Calculated properties

| Formula | Case | Theory | Remark | Mean energy of the majority-spin Mn d level in the valence band (above the valence band edge) [eV] | Bottom of the majority-spin Mn d level in the valence band (above the valence band edge) [eV] | Top of the majority-spin Mn d level in the valence band (above the valence band edge) [eV] | Filling of the majority-spin Mn d level in the valence band [%] | Share on Mn of the majority-spin Mn d level in the valence band [%] |
|---|---|---|---|---|---|---|---|---|
| P63mc GaN containing 1.2×10²¹ cm⁻³ of Mn_Ga substitutional defects (2.78% of Ga sites) | periodic doping, neutral charge state, lattice vectors held at pristine r2SCAN values, 3m symmetry at the dopant, SOC off | LAK on r2SCAN geometries | not checked against measurements | -0.45 | -0.67 | -0.27 | 100 | 31 |